PET-OMat-S (machine-learned potential) run on LaAuGa2 [C2/m] finished: atomic volume = 22.4 Å^3/atom
r²SCAN+D3(BJ) run on ordered Sc0.25In0.375Ga0.375N [No. 8], neutral nitrogen vacancy (site 6 of 8), 32-atom cell, μi = μi(pure element) (remark: doubtful: it includes the strain energy of another functional's geometry) finished: E_f = 2.61 eV
r²SCAN+SOC run on ordered Sn0.125Si0.875C [No. 25], germanium replacing silicon (site 5 of 5), 14.3% Ge doping finished: theoretical largest eigenvalue gap in the neighborhood of the Fermi level = 1.433 eV, theoretical HOMO-LUMO gap = 1.433 eV
DFT (PBEsol) run on Ba6PtAs2 [C2/m], (010) surface, 4.6 Å film finished: E_vac − E_CBM = 2.22 eV
DFT (PBEsol) run on Cs2Sb [No. 62], (100) surface, t_film = 16.0 Å finished: γ_surf = 0.18 J m-2
TM run on half-Heusler ZrRuSb, (110) surface, t_film = 6.6 Å finished: average DOS within approximately ±0.2 eV of the Fermi level = 1.150 states/eV per atom
HISS run on TaMoSe3Te, sheet finished: VBM depth below vacuum = 5.77 eV
DFT (PBEsol) run on Hf5Mn4Ru [No. 123], (110) surface, t_film = 8.9 Å finished: average DOS within approximately ±0.2 eV of the Fermi level = 1.110 states/eV per atom, spin polarization P close to the Fermi level = -55.71 %, largest local spin magnetic moment μ_spin = 2.498 μB
hybrid DFT (HSE06) run on imiterite (Ag2HgS2) [No. 14], (010) surface, t_film = 3.9 Å finished: E_vac − E_CBM = 3.62 eV
DFT (PBEsol) run on Pb4SnTe5 [No. 139], (100) surface, t_film = 6.8 Å finished: γ_surf = 0.50 J m-2
BLYP run on VSn [No. 139], (001) surface, t_film = 14.8 Å finished: average DOS within approximately ±0.2 eV of the Fermi level = 0.640 states/eV per atom
r²SCAN+SOC run on Ca5Au4Ge [No. 123], (110) surface, t_film = 10.0 Å finished: theoretical band gap = 0.00 eV
DFT (PBEsol) run on PtAu [P4/nmm] finished: average DOS within approximately ±0.4 eV of the Fermi level = 0.871 states/eV per atom
DFT (PBEsol) run on Mg9AlPd4Cu2 [No. 1], near configuration finished: average DOS within approximately ±0.4 eV of the Fermi level = 0.336 states/eV per atom
hybrid DFT (HSE06) run on BaIn2Te4 [P4/nbm], (101) surface, 13.6 Å film finished: E_vac − E_CBM = 3.96 eV
DFT-LDA run on Zr3Se2Te4 [No. 164], tin replacing zirconium (next to 6 Te), 1 in every 12 substituted finished: average DOS within approximately ±0.4 eV of the Fermi level = 0.344 states/eV per atom